Computed values

β-MnB (at a temperature of 300 K) was studied in DFT (r2SCAN) (remark: metallic, and in good metals electrons carry most of the heat; the lattice part leaves out scattering by electrons, so may be too high), where its κe at 300 K (Wiedemann–Franz, PBEsol) equals 29 W/m-K, its κ_lat equals 77 W/m-K, its κL (isotopically pure) equals 77 W/m-K, its κL at 100 nm grain size equals 34 W/m-K, its lattice thermal diffusivity (D_lat) equals 22 mm²/s, its volumetric heat capacity at constant volume equals 3.47 MJ/(m³ K) and its heat-capacity-weighted anharmonic linewidth (% of frequency) equals 0.45. In experiments on it, the thermal conductivity is 7.74 W/(m K). Within DFT (r2SCAN), GaTi2N in P6_3/mmc, hexagonal (at a temperature of 300 K) (remark: metallic, and in good metals electrons carry most of the heat; the lattice part leaves out scattering by electrons, so may be too high) is found to have an electronic heat conductivity λe at 300 K by the Wiedemann–Franz–Lorenz law of 33 W/m-K, a κL,a of 20 W/m-K, a lattice thermal conductivity along the b axis of 20 W/m-K and a lattice thermal conductivity along the c axis of 13 W/m-K. Within r2SCAN+rVV10, 1T-ZrTe2 in P-3m1 (at 300 K) (remark: metallic, and in good metals electrons carry most of the heat; the lattice part leaves out scattering by electrons, so may be too high) is found to have a Wiedemann-Franz electronic thermal conductivity κel at 300 K in PBEsol with spin-orbit coupling of 13 W/m-K, a κ_lat of 6.5 W/m-K, a κL (isotopically pure) of 6.6 W/m-K, a κL at 100 nm grain size of 4.2 W/m-K, a lattice thermal diffusivity (D_lat) of 5.0 mm²/s, a volumetric heat capacity at constant volume of 1.30 MJ/(m³ K) and a heat-capacity-weighted anharmonic linewidth (% of frequency) of 1.5. Within DFT (r2SCAN), gamma-Nb4N3 in I4/mmm, tetragonal (at a temperature of 300 K) (remark: metallic, and in good metals electrons carry most of the heat; the lattice part leaves out scattering by electrons, so may be too high) is found to have an electronic heat conductivity λe at 300 K by the Wiedemann–Franz–Lorenz law of 20 W/m-K, a κL,a of 35 W/m-K, a lattice thermal conductivity along the b axis of 35 W/m-K and a lattice thermal conductivity along the c axis of 26 W/m-K.